## cubic Li₂AuCd (space group Fm3̄m), Hg incorporated on the Au sublattice, Hg doping level: 12.5%
LDA results
density of states within about 0.4 eV of the Fermi energy: 0.297 states/eV per atom

## tetragonal HfZr₃O₈ (space group P4̄m2), Nb incorporated on the Zr sublattice (site 1 of 2), 1/12 substitution
PBE results
remark: doubtful
max. atomic spin moment ms: 0.447 Bohr magnetons

## InGaNAs (space group P3m1), (11-20) surface, 3.7 Å film
PBE+D3(BJ) results
calculated min. direct gap: 2.058 eV

## rhombohedral Ti₂CO (space group R3̄m)
PBEsol results
remark: without LO-TO splitting
highest phonon wavenumber at q = 0 (without LO–TO splitting): 699 cm⁻¹